Within TASK, a two-dimensional structure of ordered HfS0.5Se1.5 (space group P2_1/m, monoclinic) (2 layers) (remark: doubtful) is found to have a mean electron mass of 0.43 electron masses.